First-principles data

Calculations on a (1 1 0)-oriented zinc-blende cadmium telluride surface (9.1 Å thin film) with PET-OMat-S (machine-learned potential) yield a surface energy of 0.19 J m⁻².